compound, system, theory, remark, "ΔE_seg (bulk Ir substitutional reference, negative = exothermic segregation) [eV]"
Cu solute atom at the [001] symmetric tilt Σ5 (210) grain boundary in face-centred cubic Ir, "replacing the most tightly squeezed iridium atom, one solute atom for every 0.83 nm²", DFT (r2SCAN), this method missed its lab check, -0.20
Co at the Ir(111)/TiN(111) coincidence interface with Ti-terminated TiN, "solute on an Ir site, 1.2 Å from the interface, 1.02 nm²/solute, 16:13 matched surface cells, rotated 13.9°, TiN strained by 0.8%/0.8%", DFT (r2SCAN), "not checked against measurements; an idealized interface, with no sites tried inside the TiN", 0.12